{"compound": "near-interface oxygen interstitial in SiO2/4H-SiC(11-20)", "system": "host a-SiO2, depth from interface 2: 0.8 Å, bonded neighbors: 3 Si at q = +2, 2 Si at q = -2", "method": "r2SCAN", "remark": "one site in one model; shallow levels aren't counted; includes a wider rearrangement of the stack; involves a charge that breaks a bond of the interface's own; probably a metastable form; the defect moves or rebonds away from this site; its depth differs with its charge", "thermodynamically stable charge state with EF at the 4H-SiC valence band maximum [e]": 2}